Crystal & System & Functional & Remark & Surface excess energy per unit area relative to the parent crystal and gaseous H$_{2}$O at 0 K, averaged over both sides [J/m2] & Relative energy ΔE taking the bulk m-phase (P21/c) and isolated H$_{2}$O at 0 K as zero [meV per cation] \\
\hline
free-standing (011)-oriented film of polar orthorhombic HfO$_{2}$ (Pmn21, 5 cation layers thick) & indexed on a 3.4 × 5.1 × 3.8 Å cell, with 4 H2O taken up on each face per 43 Å² cell, faces named by its polarization as cut & r2SCAN+rVV10 & not checked against measurements; the film left that phase as it relaxed, and what it became depends on the search & -0.652 & -66.8 \\